Simulation summary

When an O atom (bonded to 3 In and 1 Ga at 2.11 to 2.23 Å) in a-InGaZnO₄ at a low density of 5.53 g/cm³ (pristine, quenched model 8) is calculated with r2SCAN meta-GGA (remark: such values missed their lab check; a learned potential made the glass), the ¹⁷O quadrupolar coupling constant C_Q is -2.26 MHz and the EFG asymmetry parameter η is 0.71. We ran HSE06-D3(BJ)//r2SCAN+rVV10 on the reaction Ge-H* + Ge2H6 → Ge-GeH3* + GeH4 on Si₀.₅Ge₀.₅(100)-(2×1):H (1 H per dimer atom) (in-plane cell area 1.22 nm²) (remark: r2SCAN+rVV10 missed its lab check on barriers; one random arrangement of the alloy) and found that its reaction barrier from the adsorbed state is 2.35 eV and its transition-state level, with the zero of energy at the separated reactants is 1.79 eV. We ran LAK on r2SCAN geometries on an In atom (neighbours O at 2.04, 2.07, 2.09 and 2.10 Å; nearest metal Ga at 3.17 Å; 2.56 Å from the defect) at an O vacancy (charge +1; the missing O was bonded to 3 In and 1 Ga; nearest metals In at 1.9 Å, In at 2.1 Å, Ga at 2.4 Å, In at 2.6 Å and In at 3.8 Å) in amorphous In-Ga oxide (In:Ga = 1:1) (remark: not checked against measurements; a learned potential made the glass; the isotropic part lacks core polarization; this form is never the stable one in HSE06) and found that its ¹¹⁵In isotropic hyperfine coupling constant is 47.0 MHz, its A_min(¹¹⁵In) (hyperfine principal value of smallest magnitude) is 43.0 MHz, its principal ¹¹⁵In hyperfine coupling constant of intermediate magnitude is 43.0 MHz and its principal ¹¹⁵In hyperfine coupling constant of greatest magnitude is 56.0 MHz. When a C atom (in C6H15HfN2; bonded to 3 H and C; 4.1 Å above the adsorbate-free surface's top heavy atom) of the adsorbed product of the step O-Hf(NEtMe)3* → O-Hf(NEtMe)(NMeCHMe)* + HNEtMe (earlier: Hf(NEtMe)4 binds at O-H and loses NEtMe as HNEtMe) on silanol-terminated SiO₂ (α-cristobalite, (101) face) with 4.9 single ≡Si–OH sites per nm² (adsorbed at a surface density of 0.61 × 10¹⁴ per cm²) is calculated with r2SCAN ΔSCF on r2SCAN+rVV10 geometries (remark: not checked against measurements; the product may have lower forms), the C 1s binding energy shift relative to C bonded to 3 H and one C in gas-phase Hf(NEtMe)4 is -0.16 eV, the initial-state part of the C 1s shift (relative to C bonded to 3 H and C in gaseous Hf(NEtMe)4) is 0.26 eV and the final-state (screening) part of the C 1s shift (relative to C bonded to 3 H and C in gaseous Hf(NEtMe)4) is -0.42 eV. When gaseous Co(SiH3)(CO) (name: carbonyl(silyl)cobalt) is calculated with PBE0-D3(BJ)//ωB97X-D3(BJ) (remark: not checked against measurements; the double hybrid and the other functionals disagree), the vertical detachment energy (VDE) of the anion is 1.68 eV. When acetone adsorbed on bare Ru(0001) (1.01 nm² cell) is calculated with transition-state theory on optB88-vdW//r2SCAN+rVV10 (remark: not checked against measurements), the Arrhenius desorption activation energy of the intact molecule at 250 °C is 1.01 eV, the log10 of the first-order rate constant for molecular desorption in s⁻¹ at 150 °C is 6.6, the log10 of the first-order rate constant for molecular desorption in s⁻¹ at 250 °C is 8.9, the log10 of the first-order rate constant for molecular desorption in s⁻¹ at 350 °C is 10.4 and the log10 of the first-order rate constant for molecular desorption in s⁻¹ at 450 °C is 11.5. We ran PBE0-D3(BJ) on r2SCAN+rVV10 geometries on the reaction Si-O + HF → Si-F + H-O of one molecule with one Si-O bond in amorphous Si₃₆F₈O₆₈ representing fluorosilicate glass (SiOF) with 7 at.% F (one site chosen for a low TS energy: bond length 1.62 Å, Si under attack bound to 1 F and 3 O, departing O bound to 2 Si, ∠Si–O–Si = 122°) (remark: the same calculation in r2SCAN+rVV10 missed its lab check on reaction energies; the glass is a bond-switching model; the attacked bond doesn't fully break) and found that its ΔE_rxn (vs. free molecule + empty glass, negative = favourable) is -0.04 eV. When the WBr₅* + SiCl₃* → WBr₄* + SiBrCl₃* step on the (112) surface of tetragonal WSi₂ with Si termination is calculated with optB88-vdW//rev-vdW-DF2 (remark: this method puts whole depositions too far uphill; the surface itself rearranges), the surface reaction energy ΔE, each adsorbate in its own cell is 0.96 eV. When B on Al's site in wurtzite AlN (space group P63mc) (charge +1, spin 1/2, about Cs symmetry, nucleus: N with 4 Al at 1.88 to 1.91 Å, 2.91 Å from the atom with the most spin, mean of 2 alike) is calculated with DD-PBE0 on HSE06 geometries, the isotropic ¹⁴N hfcc is 3.41 MHz, the nitrogen-14 anisotropic hyperfine parameter (A∥ − a)/2 is 2.27 MHz, the CQ(¹⁴N) is 0.10 MHz and the integrated spin magnetization in the atom's Voronoi volume is 0.039 electrons. When Os on Si's site in beta-Si3N4 (space group P63/m) (charge 0, atom: Si with 4 N at 1.71 to 1.78 Å, 3.6 Å from the defect) is calculated with r2SCAN ΔSCF (remark: such values missed their lab check; the frozen core may make Si's shifts 10 to 20% too large), the Si 2p core-level binding energy shift from the defect-free crystal is 0.21 eV, the initial-state Si 2p binding-energy shift with respect to the pristine crystal is 0.24 eV and the final-state term of the Si 2p CLS (referenced to the defect-free bulk) is -0.03 eV. When the reaction Ir(CH2CCH2)* → Ir* + CH2CCH2* on Ir(211) is calculated with optB88-vdW//rev-vdW-DF2 (remark: the same calculation in rev-vdW-DF2 missed its lab check), the Ea from the adsorbed reactant is 0.84 eV. When the reaction Hf(MeCp)2Me(OMe) → Hf(MeCp)2(OMe)* + Me* (Hf(MeCp)2Me(OMe) = methoxo(methyl)bis(methylcyclopentadienyl)hafnium) on pristine TiN(100) (in-plane cell area 1.16 nm²) is calculated with r2SCAN+rVV10 (remark: not checked against measurements), the reaction energy with the products still adsorbed, referenced to the separated reactants is -1.69 eV. We ran HSE06 hybrid DFT on an O vacancy with added H and F near the interface of amorphous SiO2 on amorphous InGaZnO4 (model 2) (1.2 Å into the amorphous InGaZnO4 from interface 1) (remark: one site in one model) and found that its total spin moment in charge state +2 is 0.00 μ_B. We ran r2SCAN+rVV10 on a bilayer of MoSSe (S-Mo-Se from the bottom) on MoSSe (Se-Mo-S from the bottom) sliding from AbA BcB to AbA CaC stacking (site order: bottom to top, uppercase = anion) (remark: not checked against measurements) and found that its areal sliding energy barrier is 1.747 meV Å⁻², its ideal interlayer shear strength is 471 MPa, its 2D elastic tensor component C11 of one layer is 132.2 N/m and its 2D elastic tensor component C12 of one layer is 31.5 N/m. We ran optB88-vdW//PBE0-D3(BJ) on the gas-phase reaction AlH3(N(CH3)3) → AlH3 + N(CH3)3 (remark: the same calculation in ωB97M-V missed its lab check) and found that its enthalpy of reaction at 298 K is 127.6 kJ mol⁻¹. We ran HSE06 + Boltzmann transport with a constant mean free path on CaHg₂ (space group P6/mmm, no. 191) (structure optimized with r2SCAN) (remark: not checked against measurements) and found that its transverse orbital magnetoresistance Δρ/ρ at Bλ = 100 T nm (averaged over three axes) is 1.8 %, its transverse orbital magnetoresistance Δρ/ρ at Bλ = 1000 T nm (averaged over three axes) is 35 %, its orbital contribution to the longitudinal magnetoresistance at Bλ = 100 T nm, averaged over x, y and z is 0.70 % and its orbital contribution to the longitudinal magnetoresistance at Bλ = 1000 T nm, averaged over x, y and z is 12 %. We ran r2SCAN+rVV10 on the reaction Si-C + NH3 → Si-NH2 + H-C of one molecule with one Si-C bond in amorphous SiBCN with 8% H (modelled as Si28B24N54C8H10) (at one 1.77 Å bond picked for a low transition state and for a low product, with the attacked Si bonded to 2 N and 1 C, and the leaving C to 1 B and 2 Si at angles of 110° and 117° to the bond, before the molecule comes) (remark: the glass is a bond-switching model) and found that its net Bader charge of the silicon atom under attack is 2.78 e and its net atomic charge of the leaving C from Bader analysis is -2.62 e. When Cᵢ in monoclinic Ga₂O₃ (total magnetic moment 1 μB for q = +3 and 0 μB for q = +2, metastable configuration at q = +2) is calculated with HSE06 hybrid DFT (remark: one charge is never the lowest (negative U); a lower electronic state was found; the host also self-traps holes; such energies were too low in their lab check), the vertical emission energy for radiative hole capture at charge state +2 is 0.11 eV. We ran B3LYP-D4/C-PCM on the first transition state in the aqueous cleavage of the Si-O bond of Si(OH)3-OB(OH)3⁻ (a cluster model of borosilicate glass) by water (helped by H3PO4) (3 further explicit waters, etchant at 1 mol/L, associative path; at this point: Si-O forms and H transfer) and found that its r(Si–O_leaving) is 1.735 Å, its imaginary-mode frequency νi (magnitude) is 147 cm⁻¹, its internuclear distance of the nascent Si–O bond is 2.232 Å and its forming bond–leaving group bond angle is 176 deg. When TiO₂ (anatase) (101) surface, clean before treatment, with O loss of 2.6 atoms/nm² compensated by 2 F per lost O (1.16 nm² slab cell) is calculated with r2SCAN+rVV10, the mean net atomic charge (Bader) of added F with 2 Ti neighbors is -0.71 e and the mean F-Ti bond distance for added F coordinated to 2 Ti is 1.985 Å. When a F(O)-Mg(Al) pair in α-Al₂O₃ (space group R-3c, no. 167) (most stable configuration of each charge state) is calculated with DD-r2SCAN (remark: the pair may not be bound; not checked against measurements), the relaxation volume at charge -2, Fermi level at the top of the valence band is 10.9 Å^3, the relaxation volume for q = -2, EF at the CBM is -5.2 Å^3, the dΔE_f/dε for (001) in-plane biaxial strain (positive in tension), q = -2, εF = 0 at the VBM is -511 meV/%, the rate of change of the formation energy with uniaxial-stress tensile strain along [100], q = -2, Fermi energy at the valence band edge, lowest value over orientations is -204 meV/% and the formation energy change per unit tensile strain under [100] uniaxial stress, highest value over orientations, q = -2, EF at the valence band maximum is -159 meV/%. We ran LAK ΔSCF on r2SCAN geometries on an O atom (neighbours Ga at 1.78 Å (which has 4 O), Zn at 1.91 Å (4 O), Zn at 1.93 Å (4 O); 2.27 Å from the defect) at an O vacancy holding one H (charge +1; as H on metal; the missing O was bonded to 2 Ga and 1 Zn; nearest metals Ga at 1.8 Å, Zn at 2.0 Å, Ga at 2.5 Å, Zn at 3.1 Å and Ga at 3.3 Å) in amorphous Ga-Zn-O with Ga:Zn = 2:1 (remark: not checked against measurements; a learned potential made the glass; without the cell's charged background, about 0.2 eV higher per unit of positive charge) and found that its O 1s core-level binding energy shift relative to the O average in the defect-free film is -0.32 eV. When an In atom (bonded to 5 O; 2.78 Å from the defect) at an O vacancy holding two H (charge 0; as two H on metals; the missing O was bonded to 3 In and 1 Zn; nearest metals In at 2.1 Å, Zn at 2.1 Å, In at 2.2 Å, In at 2.6 Å and Zn at 2.9 Å) in amorphous In-Zn-O with In:Zn = 1:3 is calculated with LAK on r2SCAN geometries (remark: such values missed their lab check, which had only other elements; a learned potential made the glass), the nuclear quadrupole interaction constant C_Q(¹¹⁵In) is 202 MHz. When an O atom (bonded to 2 In and 2 Zn; 3.81 Å from the defect) at an O vacancy holding one H (charge -1; as H on metal; the missing O was bonded to 2 In and 1 Zn; nearest metals In at 1.9 Å, Zn at 2.1 Å, In at 2.2 Å, In at 3.2 Å and Zn at 3.6 Å) in amorphous In-Zn-O with In:Zn = 1:1 is calculated with LAK on r2SCAN geometries (remark: such values missed their lab check; a learned potential made the glass; the structure isn't a minimum in HSE06; it may ionize in a larger cell; metals trap two of the electrons, and in HSE06 such forms are almost never as stable as charge +1), the ¹⁷O quadrupolar coupling constant C_Q is -1.46 MHz. We ran RPBE//rev-vdW-DF2 on *NH₂N → *NH₂ + *N over Mo(110) (remark: not checked against measurements) and found that its surface reaction energy ΔE, each adsorbate in its own cell is -1.86 eV. When YPtP (space group P-6m2, no. 187) (structure optimized with r2SCAN) is calculated with LAK + Boltzmann transport with a constant mean free path (remark: the same calculation in r2SCAN missed its lab check), the nH(295 K) from the magnitude of the mean Hall coefficient is 1.90 ×10²² cm⁻³ and the μH/λ at 295 K (mean free path λ in nm) is 1.76 cm² V⁻¹ s⁻¹. We ran DD-RSH-CAM on Cr(Zr) in HfZrO₄ (space group P-1, no. 2) (ordered phase of the alloy) (remark: less sure for a partly filled d or f shell; a charge may not be stable; this method missed its lab check) and found that its (2+/+) defect level above the top of the valence band is 0.21 eV and its (2+/+) defect level below the bottom of the conduction band is 6.31 eV. We ran harmonic transition-state theory on rev-vdW-DF2 on the reaction Si3H8* + Cl* → SiH3SiH2SiH2* + HCl* on Ni/Si-terminated NiSi(010) (axes b < a < c) (remark: this method missed its lab check on barriers; an adsorbate has partly split) and found that its log₁₀(k1/s⁻¹), forward step, per site with θ = 1 for each adsorbed reactant, T = 200 °C is 0.2, its log₁₀(k1/s⁻¹), forward step, per site with θ = 1 for each adsorbed reactant, T = 300 °C is 2.3 and its log₁₀(k1/s⁻¹), forward step, per site with θ = 1 for each adsorbed reactant, T = 400 °C is 3.8. We ran DFT (PBEsol) on wurtzite GaN with Sc on 41.7% of the cation sites, with the dopants confined to every second basal plane (stress-free, Ga28Sc20N48 cell, single domain) (remark: not checked against measurements) and found that its second-order elastic constant C11 is 265 GPa, its second-order elastic constant C12 is 123 GPa, its second-order elastic constant C13 is 118 GPa, its second-order elastic constant C33 is 220 GPa and its second-order elastic constant C44 is 57 GPa. When Liᵢ in 4H-SiC (4H polytype, +1 charge state, defect concentration 1×10²⁰ cm⁻³, free-carrier scattering neglected) is calculated with r2SCAN + T-matrix and Boltzmann transport (remark: this method missed its lab check on dopants that give free carriers; the defect's scattering is probably a little low), the mode-averaged phonon-defect scattering rate at 2 THz with only the interatomic force constants (IFCs) perturbed is 0.034 ns⁻¹, the mode-averaged phonon-defect scattering rate at 3 THz with only the interatomic force constants (IFCs) perturbed is 0.16 ns⁻¹, the mode-averaged phonon-defect scattering rate at 4 THz with only the interatomic force constants (IFCs) perturbed is 0.51 ns⁻¹, the mode-averaged phonon-defect scattering rate at 6 THz with only the interatomic force constants (IFCs) perturbed is 2.8 ns⁻¹, the mode-averaged phonon-defect scattering rate at 8 THz with only the interatomic force constants (IFCs) perturbed is 15 ns⁻¹ and the mode-averaged phonon-defect scattering rate at 12 THz with only the interatomic force constants (IFCs) perturbed is 60 ns⁻¹. When an O atom (neighbours In at 2.16 Å (which has 5 O), In at 2.18 Å (5 O), In at 2.29 Å (6 O), In at 2.32 Å (7 O)) in amorphous In-Ga-Zn oxide (In:Ga:Zn = 10:1:1) (defect-free, quenched sample 2) is calculated with r2SCAN ΔSCF (remark: not checked against measurements; a learned potential made the glass), the O 1s core-level binding energy shift relative to the O average in the defect-free film is 0.37 eV. When HfI4 adsorbed on a full inhibitor layer of acetylacetone (enol) (bound by Hacac → C5H7O2* + ½ H2; 2.7 per nm²) on bare W(110) (1.48 nm² cell, gas at 10 Pa) is calculated with transition-state theory on optB88-vdW//r2SCAN+rVV10 (remark: not checked against measurements; with estimated vibrations), the log10 θeq of the intact molecule at 250 °C, neglecting reactions is -8.4.